First-principles data

amorphous HfO2 on monolayer WS2, O atom (bonded to 3 Hf at 2.03 to 2.10 Å; 6.3 Å into the amorphous HfO2 from the interface) in a stack by HSE06 ΔSCF on HSE06+D3(BJ) geometries (remark: atoms' shifts narrowly missed their lab check; one small model of the interface) => core-level shift (CLS) of O 1s from its mean binding energy at interior sites of the amorphous HfO2 -0.03 eV
α-quartz silica (space group P3221, #154), Ge incorporated on the Si sublattice complexed with interstitial O, charge 0, atom: O with 1 O at 1.48 Å and 1 Ge at 1.77 Å, bonded to the defect's own O by r²SCAN ΔSCF (remark: such values missed their lab check) => O 1s binding energy shift with respect to the pristine bulk 0.82 eV, initial-state O 1s binding-energy shift with respect to the pristine crystal 1.68 eV, core-hole screening component of the oxygen 1s XPS chemical shift vs. the defect-free crystal -0.86 eV
HfO2/SiO2 on a (001)-oriented silicon substrate, O atom (bonded to 2 Si at 1.59 to 1.65 Å with an angle of 157°; 2.5 Å from the defect's centre; at the Si/SiO2 interface at the channel's upper face) at interstitial H (charge +1; 0.7 Å into the Si from the Si/SiO2 interface at the channel's upper face) in a stack by r²SCAN ΔSCF on HSE06 geometries (remark: atoms' shifts narrowly missed their lab check; one small model of the interface) => O 1s binding energy shift with respect to the average peak position within the amorphous SiO2 on top of the channel without the defect -0.19 eV
beta-Si3N4 (space group P63/m), Ge on Si's site next to interstitial O, charge 0, atom: O with 1 N at 1.51 Å and 1 Si at 1.82 Å, part of the defect by HSE06 ΔSCF on r²SCAN geometries (remark: such values missed their lab check) => O 1s binding energy minus that of oxygen substituting for nitrogen in charge state +1 -2.46 eV
amorphous Al2O3 on bixbyite In2O3(001), O atom (bonded to 3 Al at 1.84 to 2.14 Å and 1 In at 2.32 Å; 1.1 Å into the amorphous Al2O3 from the interface) in a stack by PBEsol ΔSCF on HSE06 geometries (remark: atoms' shifts narrowly missed their lab check; one small model of the interface; includes this model's interface dipole) => core-level O 1s binding-energy shift (relative to the mean line inside the bixbyite In2O3) 0.50 eV, initial-state part of the O 1s shift (relative to the mean line inside the bixbyite In2O3) -0.35 eV, final-state (screening) part of the O 1s shift (relative to the mean line inside the bixbyite In2O3) 0.85 eV
amorphous Ga-Zn oxide (Ga:Zn = 5:1), O atom (of a hydroxyl; neighbours Ga at 1.88 Å (which has 4 O), Ga at 2.00 Å (5 O); H at 0.975 Å; 0.97 Å from the defect) at interstitial H (charge -1; as a hydroxyl; nearest metals Ga at 2.4 Å, Ga at 2.6 Å, Ga at 2.6 Å, Ga at 2.8 Å and Zn at 2.8 Å) by r²SCAN ΔSCF (remark: a learned potential made the glass; it may ionize in a larger cell; metals trap two of the electrons, and in HSE06 such forms are almost never as stable as charge +1; includes a lasting rearrangement of the glass; without the cell's charged background, about 0.2 eV higher per unit of positive charge) => O 1s BE shift vs. mean O BE of the defect-free film 1.57 eV
clean NiSi(010) slab (Miller indices referred to the Pnma cell with b shortest), O atom (in C5CrO5; bonded to C, and to Si of the surface) of reacted Cr(CO)6 (split into C5CrO5 (on Ni and Si) and CO (on Ni)), adsorption density 0.89 nm⁻² by PBEsol ΔSCF on r²SCAN+rVV10 geometries (remark: not checked against measurements; the thin slab distorts; the surface is metastable, as it has a lower form; other products may be lower) => chemical shift of the oxygen 1s binding energy relative to oxygen bonded to carbon in Cr(CO)6 vapour, corrected by adding the work function of the adsorbate-free surface -1.89 eV
amorphous form of In2O3, O atom (neighbours In at 2.08 Å (which has 5 O), In at 2.18 Å (6 O), In at 2.20 Å (5 O)), sample 1, generated by quenching, no defect introduced by r²SCAN ΔSCF (remark: not checked against measurements; a learned potential made the glass) => O 1s BE shift vs. mean O BE of the defect-free film -0.04 eV
amorphous Al2O3 with 7.2 OH groups/nm², O atom (bonded to H and S; donating an H bond to O) of intact adsorbed MeSO3H, adsorption density 0.90 nm⁻² by r²SCAN ΔSCF on r²SCAN+rVV10 geometries (remark: not checked against measurements; one small patch, and a learned potential made the glass; the surface is metastable, as it has a lower form; at best metastable, as a reacted form is lower) => core-level O 1s binding-energy shift (relative to O bonded to H and S in gaseous MeSO3H) -1.69 eV, initial-state part of the O 1s shift (relative to O bonded to H and S in gaseous MeSO3H) -0.46 eV, final-state (screening) part of the O 1s shift (relative to O bonded to H and S in gaseous MeSO3H) -1.23 eV
TiN(001)/a-Al2O3/TiN(001) stack with 5.2 extra O atoms per nm², O atom (bonded to 3 Al at 1.78 to 1.82 Å; 2.7 Å from the defect's centre; 3.8 Å into the amorphous Al2O3 from the electrode's outer plane) at an O vacancy (3.9 Å into the amorphous Al2O3 from the electrode's outer plane) in a stack by LAK ΔSCF on r²SCAN geometries (remark: atoms' shifts narrowly missed their lab check; one small model of the interface; the stack has a lower, rebuilt form; the shift's zero is unsure by a few tenths of an eV) => EB(O 1s) − ⟨EB⟩(O 1s in defect-free amorphous Al2O3, 3–5.5 Å from the metal) 1.04 eV
4H-silicon carbide, B incorporated on the Si sublattice complexed with O incorporated on the C sublattice, 4H polytype, charge +1, on the Si site with 4 C at 1.88 to 1.89 Å and the C site with 4 Si at 1.88 to 1.90 Å, atom: O with 3 Si at 1.84 to 1.85 Å, part of the defect by PBEsol ΔSCF on r²SCAN geometries (remark: such values missed their lab check) => O 1s binding energy minus that of oxygen substituting for carbon in charge state +2 -0.69 eV
HfZrO4 (HZO) (space group Pc, #7), Zn incorporated on the Hf sublattice, polar orthorhombic phase, Hf and Zr in alternate (001) planes, charge -2, atom: O with 2 Zr at 2.07 to 2.20 Å, 1 Hf at 2.13 Å and 1 Zn at 2.42 Å, 2.4 Å from the defect by r²SCAN ΔSCF (remark: such values missed their lab check) => ΔEB(O 1s) relative to the same site in the perfect lattice -0.86 eV, ΔEB(O 1s) relative to the perfect-crystal O site average -0.64 eV, initial-state contribution to the O 1s core-level shift relative to the same site in the perfect crystal -0.76 eV, final-state term of the O 1s CLS (referenced to the equivalent site in the defect-free bulk) -0.10 eV